Computed values

| Crystal | Space group | Theory | High-frequency dielectric constant ε∞ (r2SCAN) | observed |
|---|---|---|---|---|
| C1 O2 | #64 | r2SCAN | 2.01 | - |
| Cu1 K1 O12 U2 V2 | #7 | r2SCAN | 4.41 | - |
| Hf4 S12 Sc2 Sr1 | #162 | r2SCAN | 6.33 | - |
| Cl3 Cs1 Hg1 | #145 | r2SCAN | 3.58 | - |
| Cu1 Li1 Mg1 Se2 | #156 | r2SCAN | 6.82 | - |
| Cs2 Pd3 Te4 | #69 | r2SCAN | 8.43 | - |
| Al4SbSiTe3 | C2/m | r2SCAN | 8.12 | - |
| Cs5RbPtTe2 | Pm | r2SCAN | 4.32 | - |
| Bi1 Li1 Se1 Sr2 | #129 | r2SCAN | 7.40 | - |
| B1 CaPo | - | r2SCAN | 6.80 | - |
| Al5 O12 Sc3 | #230 | r2SCAN | 3.70 | - |
| As1 Cu1 Na2 | #63 | r2SCAN | 9.29 | - |
| Hg1 In2 S4 | #227 | r2SCAN | 7.71 | - |
| Cd3 Cl16 Zn7 | #6 | r2SCAN | 3.47 | - |
| Lu2 S2 Se1 | #15 | r2SCAN | 6.12 | - |
| Ge3 Na3 O14 Si2 Ta1 | #150 | r2SCAN | 3.01 | - |
| Ga1 Na1 Se2 | #122 | r2SCAN | 4.98 | - |
| Cu3AuAl4O8 | R-3m | r2SCAN | 5.82 | - |
| P4 Si2 W1 | #160 | r2SCAN | 12.00 | - |
| Al4 O9 Zn3 | #160 | r2SCAN | 3.40 | - |
| Bi1 Cu1 Ru1 S4 | #4 | r2SCAN | 15.94 | - |
| O19 Sc1 V7 | #186 | r2SCAN | 3.29 | - |
| Cd3 Li2 P4 Sn1 | #121 | r2SCAN | 10.65 | - |
| SeO2 | I4/m | r2SCAN | 2.04 | - |
| Al4 Be1 S13 Si2 Tl4 | #120 | r2SCAN | 4.61 | - |
| BaY2SiO3N2 | I4cm | r2SCAN | 4.99 | - |
| CdGaON | Pca21 | r2SCAN | 5.70 | - |
| Br2 Hg3 Te2 | #199 | r2SCAN | 6.80 | - |
| Ba8Ga4HfTiTe2O24 | R-3m | r2SCAN | 4.03 | - |
| Ga2 S3 | #44 | r2SCAN | 3.77 | Ga2 S3 (γ, F-43m): electronic permittivity = 5.8 (298 K, infrared reflectivity) |
| GaAlTe2 | R3m | r2SCAN | 7.81 | - |
| Cu3ZnAl2Si5AsP12 | I-4 | r2SCAN | 11.53 | - |